First-principles data

compound & system & theory & result \\
\hline
wurtzite gallium nitride & lead replacing gallium (Pb$_\text{Ga}$), charge 0, spin 1/2, about C3v symmetry, nucleus: Ga with 4 N at 1.93 to 1.96 Å, 5.26 Å from the atom with the most spin, mean of 3 alike & HSE06 hybrid DFT & C$_{Q}$(⁶⁹Ga) 5.85 MHz; nuclear quadrupole coupling asymmetry η 0.77; net spin within the atom's Voronoi cell 0.002 electrons; atomic s spin population ρ$_{s}$ (PAW sphere) -0.001 electrons; d contribution to the site's PAW-sphere spin magnetisation 0.001 electrons \\
monoclinic gallium oxide & complex formed by beryllium replacing gallium and calcium replacing gallium (Be$_\text{Ga}$–Ca$_\text{Ga}$), charge -1, spin 1/2, on the Ga site with 4 O at a mean 1.84 Å and the Ga site with 6 O at a mean 2.00 Å, about C1 symmetry, nucleus: Ga with 6 O at 1.92 to 2.06 Å, 2.06 Å from the atom with the most spin & r2SCAN on HSE06 geometries & C$_{Q}$(⁶⁹Ga) 15.8 MHz; net spin within the atom's Voronoi cell -0.006 electrons \\